Simulation summary

α-cristobalite SiO2(101) with a single-silanol density of 4.9 nm⁻², band of the symmetric C-H stretch of CH2 bonded to C and O (the higher in wavenumber of 2 such; one mode per cell) at the reacting site after the step O-HfCl3* + glycol → O-HfCl2(OCH2CH2OH)* + HCl (earlier: HfCl4 binds at O-H and loses Cl as HCl), cell covering 1.6 square nanometres by PBEsol (remark: another conformer than in r2SCAN+rVV10; the product may have lower forms) → mean length of the stretching bonds 1.105 Å